cubic Pt4Ti4SiGe3 in P-43m, no. 215; DFT (LDA); energy of mixing from TiPtGe and TiPtSi in the F-43m structure: -1.154 meV/atom